First-principles data

- Hf2V2GeSi (#99), neutral Hf vacancy (13-fold site), 24-atom simulation cell, with respect to the elemental phases: PBEsol formation energy 4.76 eV
- PtCu4 (R-3m): revPBE (remark: doubtful: it includes the strain energy of another functional's geometry) formation energy -0.01 eV per atom
- hexagonal Y2O2S (#164): LDA (remark: doubtful: it includes the strain energy of another functional's geometry) formation energy -3.57 eV per atom
- AlInO3 (#161), neutral Al antisite on the In site, 40-atom simulation cell, with respect to the elemental phases: r2SCAN formation energy -3.13 eV
- orthorhombic PtSi (#62), Ni incorporated on the Pt sublattice, 1 of 16 replaced: PBE lattice constant a 5.623 Å, lattice constant b 3.617 Å, lattice constant c 5.976 Å, mean distance from the doped site to its 10 nearest neighbours 2.619 Å, change in volume per atom -1.215 %
- GaAl2As2Sb (#156), (11-20) surface, t_film = 4.1 Å: PBEsol calculated smallest direct gap 1.696 eV
- TiW6 (#12), (1 1 0) surface, t_film = 13.0 Å: LDA (remark: doubtful: it includes the strain energy of another functional's geometry) surface energy 4.10 J/m²
- KLiTi4O8 (#216), neutral O vacancy (4-fold site), 28-atom simulation cell, with respect to the elemental phases: vdW-DF-C09 (remark: doubtful: it includes the strain energy of another functional's geometry) formation energy 6.42 eV
- Be2CdZnTe3Se (Cm), (010) surface, 6.2 Å film: PBEsol electron affinity 4.01 eV
- InAlP2 (R3m), (11-20) surface, 9.9 Å film: PET-OMAD-S (machine-learned potential) surface energy 0.79 J/m²
- Al2CS (R3m), (11-20) surface, 5.2 Å film: PBEsol electron affinity 4.44 eV
- YSc2InN4 (#119), (1 0 0) surface, t_film = 11.7 Å: PBE calculated smallest direct gap 0.880 eV